According to DFT-PBEsol, F6InY (space group P4/mmm) has a bulk modulus of 83 GPa. According to PBE+D3(BJ), AlInMgO4 (space group R3m) (uniaxial [1-100] strain of -1%) has a mean electron mass of 0.30 m_e.